Calculated properties

NbMoS2Se2 (P-6m2), neutral S-on-Mo antisite, 24-atom cell | r2SCAN+D3(BJ) (remark: doubtful: the cells may differ in a second way, such as a distortion that only some of them made, so their differences needn't come from the stated change) | largest shift of a host atom: 0.105 Å
HfTiBr6 (P-31m), neutral Hf interstitial, 24-atom cell | r2SCAN+D3(BJ) | largest shift of a host atom: 0.222 Å